Computed values

| Crystal | Space group | Functional | Result |
|---|---|---|---|
| AgBiIn | Immm | r²SCAN+rVV10 | field gradient Vzz (Ag) -2.99 ×10²¹ V/m²; field gradient's asymmetry (Ag) 0.07; field gradient Vzz (In) 7.17 ×10²¹ V/m²; field gradient's asymmetry (In) 0.66; quadrupole coupling size (In) 134 MHz; highest NQR line (In) 21.5 MHz |
| Li8Mn2Pa2O11 | P1 | DFT-HSE06 | theoretical band gap 2.75 eV |